Simulation summary

| compound | symmetry | case | theory | WF [eV] |
|---|---|---|---|---|
| ErNi2B2 | C2/c | (11-1) surface, no spin | r²SCAN | 2.9 |
| C14 Be2Mo(11-20) surface | - | - | r²SCAN | 4.8 |
| CsY4Ge5 | Cmcm | (010) surface | PBEsol | 1.5 |
| hR24-WB3 | R-3m | (11-23) surface | r²SCAN | 4.9 |
| monoclinic TiTe3(101) surface | P21/m | - | vdW-DF-cx | 4.8 |
| PdReN2 | P63/mmc | (10-12) surface | r²SCAN | 5.2 |
| ε-Fe2N-type V2C(11-21) surface | - | - | r²SCAN | 4.6 |
| rhombohedral Sc2SbSe2(0001) surface | R-3m | - | r2SCAN+rVV10 | 6.1 |
| monoclinic V32N3(001) surface | P2/m | - | r²SCAN | 4.7 |
| CsTi18Mo3C18O6 | P-62m | (0001) surface | r²SCAN | 1.3 |
| hexagonal Ir3Ru3V(21-30) surface | P63/m | - | r²SCAN | 4.9 |
| LaCuO3 | Pm-3m | (110) surface | r2SCAN+U+rVV10 | 6.2 |